Simulation summary

## Nb₈O₁₄Sr (#55), interstitial Cu atom
r2SCAN meta-GGA results
volume occupied by a single inserted Cu atom: 10.8 Å^3
total magnetic moment of the cell with one extra Cu atom relative to the pristine cell: 0.00 μ_B

## Ni₁₃Pd₂ (#2), interstitial Cu atom
r2SCAN meta-GGA results
volume occupied by a single inserted Cu atom: 12.6 Å^3
total magnetic moment of the cell with one extra Cu atom relative to the pristine cell: -0.37 μ_B

## GdInO3 (P63cm), interstitial Cu
r2SCAN meta-GGA results
volume occupied by a single inserted Cu atom: 11.3 Å^3
total magnetic moment of the cell with one extra Cu atom relative to the pristine cell: 0.00 μ_B

## Mg2As2O7·2H2O (P21/c), interstitial Cu
r2SCAN meta-GGA results
volume occupied by a single inserted Cu atom: 11.2 Å^3
total magnetic moment of the cell with one extra Cu atom relative to the pristine cell: 0.00 μ_B

## BeHg₂Te₃ (#36), interstitial Cu atom
r2SCAN+rVV10 results
volume occupied by a single inserted Cu atom: 18.0 Å^3
total magnetic moment of the cell with one extra Cu atom relative to the pristine cell: 0.00 μ_B

## n = 3 Ruddlesden–Popper O₁₀Sr₄Ti₃, interstitial Cu atom
r2SCAN meta-GGA results
volume occupied by a single inserted Cu atom: 14.8 Å^3
total magnetic moment of the cell with one extra Cu atom relative to the pristine cell: 0.00 μ_B

## Zn2TeSe (P-4m2), interstitial Cu
r2SCAN+rVV10 results
volume occupied by a single inserted Cu atom: 16.5 Å^3
total magnetic moment of the cell with one extra Cu atom relative to the pristine cell: 0.00 μ_B

## IrO₄Sc (#14), interstitial Cu atom
r2SCAN meta-GGA results
volume occupied by a single inserted Cu atom: 8.9 Å^3
total magnetic moment of the cell with one extra Cu atom relative to the pristine cell: 1.11 μ_B